Simulation summary

Task: estimate the the learned potential PET-OMATPES, at its own relaxed structure and not DFT's result for monoclinic CsFe2VO6 in No. 4.
Answer: MLIP-relaxed volume 19.70 Å^3/atom, MLFF-predicted E_form after MLFF relaxation -1.869 eV/atom and ML-potential decomposition energy (negative if stable, all structures relaxed with the same potential) 139 meV per atom